* elementary step CHCCHCHCO* + * → CHCHCCH* + CO* on Ir(100): rev-vdW-DF2 C-C distance in the transition state (breaking bond) 1.73 Å, magnitude of the transition state's imaginary frequency (rigid slab) 347 cm-1, net Bader charge on the adsorbate in the transition state -0.63 e, zero-point correction to the forward barrier -0.06 eV
* C$_2$H$_5$(ads) → CH$_3$(ads) + CH$_2$(ads) on η2-phase CuAl(001), Al/Cu-terminated, Miller indices referred to axes b < c < a: rev-vdW-DF2 C-C distance in the transition state (breaking bond) 2.25 Å, magnitude of the transition state's imaginary frequency (rigid slab) 432 cm-1, net Bader charge on the adsorbate in the transition state -0.94 e, zero-point correction to the forward barrier -0.11 eV